Simulation summary

[LDA] Co [Fm-3m]: net spin moment = 1.52 μ_B/atom [experimental value: saturation moment per atom = 1.7 μB (fcc, approximate value)]
[PBEsol] AmOCl [P4/nmm], +1.5% uniaxial deformation along [110]: net spin moment = 2.00 μ_B/atom
[TASK] LaCoNb2O7Br [P4/mmm], +0.75% biaxial strain in the (001) plane: net spin moment = 0.25 μ_B/atom
[HISS] Fe4MnPd3 [P4/mmm]: net spin moment = 2.22 μ_B/atom
[r2SCAN] Ti3Mn5Co3Zn [P3m1] (remark: doubtful): net spin moment = 0.20 μ_B/atom
[mBEEF] KRuF2Cl2 [P4/mmm]: net spin moment = 0.17 μ_B/atom
[WC] WAgCoCu [F-43m] (remark: doubtful): net spin moment = 0.21 μ_B/atom
[r2SCAN] MnGeF4 [C2/c]: net spin moment = 0.83 μ_B/atom